At the r²SCAN level, SrCa3Mg (Pm-3m, #221) shows a shortest Ca–Mg bond length of 3.57 angstrom, a closest Ca–Ca contact distance of 3.77 angstrom and a shortest Sr–Ca bond length of 3.84 angstrom.
At the r²SCAN+rVV10 level, zero-dimensional perovskite Cs4SnBr6 shows a shortest Sn–Br bond length of 3.00 angstrom and a shortest Cs–Br bond length of 3.54 angstrom.
According to r²SCAN+rVV10, Ag6ReBr12 (R-3, #148) has a shortest Re–Br bond length of 2.49 angstrom and a shortest Ag–Br bond length of 2.66 angstrom.
At the r²SCAN+U level, Li4NiSeO6 (C2) shows a shortest Se–O bond length of 1.80 angstrom, a shortest Li–O bond length of 2.02 angstrom and a shortest Ni–O bond length of 2.04 angstrom.
According to r²SCAN, Mn6Co5Ni (Immm, #71) has a shortest Mn–Co bond length of 2.46 angstrom and a shortest Mn–Ni bond length of 2.49 angstrom.
At the r²SCAN level, potassium gallium hydride (Pnma, #62) shows a shortest Ga–H bond length of 1.58 angstrom and a shortest K–H bond length of 2.75 angstrom.
According to r²SCAN+rVV10, C8H7N9O8 (P-1, #2) has a shortest C–H bond length of 1.08 angstrom, a shortest O–N bond length of 1.22 angstrom, a shortest C–N bond length of 1.31 angstrom, a closest N–N contact distance of 1.35 angstrom and a closest C–C contact distance of 1.38 angstrom.
At the r²SCAN level, Sc2Zn16Si (R3m, #160) shows a closest Zn–Zn contact distance of 2.47 angstrom, a shortest Zn–Si bond length of 2.49 angstrom, a shortest Sc–Si bond length of 2.84 angstrom and a shortest Sc–Zn bond length of 3.02 angstrom.
At the r²SCAN level, Sr3YSn12 (P4/mmm, #123) shows a closest Sn–Sn contact distance of 3.32 angstrom, a shortest Y–Sn bond length of 3.32 angstrom and a shortest Sr–Sn bond length of 3.40 angstrom.
At the r²SCAN+rVV10 level, Se2S (C2, #5) shows a shortest Se–S bond length of 2.24 angstrom.
According to r²SCAN, Mg3NiIn (C2/m, #12) has a shortest Mg–Ni bond length of 2.49 angstrom and a shortest Ni–In bond length of 2.52 angstrom.
At the r²SCAN+U level, ZnCrP2O7 (P-1) shows a shortest P–O bond length of 1.50 angstrom, a shortest Zn–O bond length of 1.97 angstrom and a shortest Cr–O bond length of 1.98 angstrom.